optB86b-vdW predicts that a neutral vacant oxygen site (next to 1 Ti and 2 Zr) in orthorhombic ordered Zr<sub>0.5</sub>Ti<sub>0.5</sub>O<sub>2</sub> in Pmc2<sub>1</sub> (relative to the pure elements, supercell of 24 atoms) (remark: doubtful: it includes the strain energy of another functional's geometry) has a formation energy of 5.84 eV.

PBE predicts that a sheet of MnSnCl6 in R3 (2 layers) has a largest spin moment on one atom of 4.354 μB.

LAK predicts that an arsenic atom occupying a carbon lattice site (next to 1 Si) in trigonal C<sub>2</sub>HfSi in P3m1 (1 out of 16) has a net spin moment of the cell of 1 μB and a largest spin moment on one atom of 0.155 μB.

PBEsol gives the orthorhombic GePdPtSi(010) surface in Pmc2<sub>1</sub> (film thickness 6.1 Å) a mean distance to the nearest neighbour of 2.420 Å, a distance between the film's outermost nuclei of 4.795 Å and a shortest distance between two atoms of 2.361 Å.

Experiment gives AgPt3 (Pm-3m) a = 3.89 Å (L1_2). PBEsol predicts that L1₂-ordered AgPt<sub>3</sub> has a lattice constant a of 3.939 Å, a density of 18.84 g/cm³, a mean distance to the nearest neighbour of 2.785 Å and a shortest distance between two atoms of 2.785 Å.

PET-OMat-S (machine-learned potential) gives monoclinic Al<sub>3</sub>Pt<sub>2</sub>Ru in P2/m a volume of 14.2 Å³ per atom.

PBE gives the B20 MnSi(001) surface (film thickness 9.0 Å) a magnetic moment of 0.77 μB per atom.

r2SCAN predicts that the monoclinic CGe<sub>3</sub>Si<sub>2</sub>(010) surface in Cm (film thickness 7.2 Å) has an electron affinity of 4.69 eV.